First-principles data

compound & space group & method & remark & E$_{form}$ [eV/atom] \\
\hline
trigonal PtS$_{3}$Se$_{3}$Zr$_{2}$ & #156 & MACE-MPA-0+D3(BJ) (machine-learned potential) & - & -1.1 \\
tetragonal Te$_{2}$Ti$_{3}$ & #139 & optB88-vdW & doubtful: it includes the strain energy of another functional's geometry & -0.5 \\
TaNi4Al5 & P4/mmm & SevenNet-0 (machine-learned potential) & - & -0.6 \\
hexagonal GePtZr & #186 & r²SCAN & - & -1.0 \\
trigonal As$_{5}$Ga$_{6}$N & #157 & GGA-PBEsol & - & -0.3 \\
orthorhombic As$_{2}$SSc$_{3}$ & #71 & PET-MAD-S 1.6 (machine-learned potential) & - & -1.8 \\
monoclinic Ba$_{4}$NP & #10 & HSE & doubtful: it includes the strain energy of another functional's geometry & -0.6 \\
InAlP2 & Pmmn & BEEF-vdW & - & -0.1 \\